First-principles data

When CrCo3 (space group P4/mmm) is calculated with r²SCAN, the lattice constant a is 2.453 Å and the lattice constant c is 7.261 Å.